Computed values

We ran DD-PBE0 on r2SCAN+rVV10 geometries on rutile TiO2 with 2 La for Ti and 2 interstitial Li in 8 formula units (lowest arrangement found, stress-free, space group P1) (remark: not checked against measurements; the rutile cell is partly reconstructed) and found that its calculated band gap is 4.9 eV.
We ran r2SCAN meta-GGA on a Ga atom (bonded to 4 O; 3.72 Å from the defect) at interstitial H (charge +1; as a hydroxyl; nearest metals In at 2.3 Å, In at 2.5 Å, In at 2.6 Å, Zn at 2.7 Å and In at 2.8 Å) in amorphous multicomponent oxide with In, Ga and Zn cations in a mole ratio of 3:2:1 (remark: not checked against measurements; a learned potential made the glass; without the cell's charged background, about 0.2 eV higher per unit of positive charge; with the core hole its sign may differ) and found that its Ga 1s BE shift (initial state only) vs. mean Ga BE of the defect-free film is -0.12 eV and its defect-induced initial-state shift in the Ga 1s binding energy of the same atom is 0.06 eV.